First-principles data

Task: estimate the r²SCAN result for Zr2Si (Pnma) (+2.4% biaxial strain in the (001) plane, other dimensions held).
Answer: average nearest-neighbor distance 2.793 Å, distance from zirconium to the closest atom in its first coordination shell 2.745 Å and first-shell Zr bond distance (max.) 3.320 Å

Task: estimate the r²SCAN result for orthorhombic GeMg₂SiSr₂ (Pmc2₁, #26) (on the lattice of Ba2Mg2SiGe).
Answer: average nearest-neighbor distance 3.024 Å and avg. NN distance at the Sr site (16 neighbors) 3.714 Å

Task: estimate the PBEsol result for rhombohedral Ba₂LaO₆Sb (R-3, #148) (-1.5% biaxial strain in the (0001) plane, other dimensions held).
Answer: average nearest-neighbor distance 2.163 Å, distance from oxygen to the closest atom in its first coordination shell 1.992 Å and first-shell O bond distance (max.) 1.992 Å

Q: What does r²SCAN+rVV10 give for rhombohedral Ge₄S₃SnTe₂ (R3m, #160) (on the lattice of Cd4SnS3Te2)?
A: The average nearest-neighbor distance is 2.715 Å and the avg. NN distance at the Ge site (6 neighbors) is 2.862 Å.

Task: estimate the r²SCAN result for cubic O₇Si₂Y₂ (Fd-3m, #227) (+1% uniaxial strain along [110], other dimensions held).
Answer: average nearest-neighbor distance 1.900 Å, distance from yttrium to the closest atom in its first coordination shell 2.088 Å and first-shell Y bond distance (max.) 2.090 Å

Task: estimate the r²SCAN result for orthorhombic CoNi₂PtSi₅ (Imm2, #44) (+4.5% biaxial strain in the (001) plane, other dimensions held).
Answer: average nearest-neighbor distance 2.361 Å, distance from platinum to the closest atom in its first coordination shell 2.548 Å and first-shell Pt bond distance (max.) 2.796 Å

Q: What does r²SCAN give for VAu4 (C2/m) (+1.2% shear strain between [010] and [100])?
A: The average nearest-neighbor distance is 2.821 Å, the distance from gold to the closest atom in its first coordination shell is 2.816 Å and the first-shell Au bond distance (max.) is 3.021 Å.

Q: What does PBEsol give for cubic F₆MgRb₂Zn (Fm-3m, #225) (on the lattice of Rb2MgCdF6)?
A: The average nearest-neighbor distance is 2.281 Å and the avg. NN distance at the Zn site (6 neighbors) is 2.127 Å.